Calculated properties

We ran HSE06 on r2SCAN geometries on an O atom (bonded to 2 In and 2 Zn; 3.58 Å from the defect) at an O vacancy holding one H (charge -1; as H on metal; the missing O was bonded to 1 Ga and 2 Zn; nearest metals Ga at 1.8 Å, Zn at 2.0 Å, Zn at 2.7 Å, Ga at 3.0 Å and Ga at 3.3 Å) in a-InGaZnO4 (cooling rate 3 K/ps) (remark: such values missed their lab check; a learned potential made the glass; metals trap two of the electrons, and in HSE06 such forms are almost never as stable as charge +1; includes a lasting rearrangement of the glass; the sign means little, as η is near 1) and found that its ¹⁷O QCC (C_Q) is 2.93 MHz. We ran transition-state theory on HSE06-D3(BJ)//r2SCAN+rVV10 on the reaction HfCp(NMe2)3 → Hf(C5H5)(NMe2)2* + NMe2* (opening one of the surface's Si-O bonds; HfCp(NMe2)3 = (cyclopentadienyl)tris(dimethylamido)hafnium) on amorphous SiO2 with Si-bound CH3 groups at an areal density of 4.1 nm⁻² (1.45 nm² cell, gas at 10 Pa) (remark: r2SCAN+rVV10 missed its lab check on sticking probabilities; an unconfirmed saddle; may include the release of crowding strain; one patch of a glass that a learned potential made; the product can fall back, so it assumes a further step that takes 1 s; the slab may have a lower form; with estimated vibrations) and found that its log10 of the net rate per site in s⁻¹ at 150 °C, ignoring competing reactions is -11.1, its log10 of the net rate per site in s⁻¹ at 250 °C, ignoring competing reactions is -12.1, its log10 of the net rate per site in s⁻¹ at 350 °C, ignoring competing reactions is -12.7 and its log10 of the net rate per site in s⁻¹ at 450 °C, ignoring competing reactions is -13.1.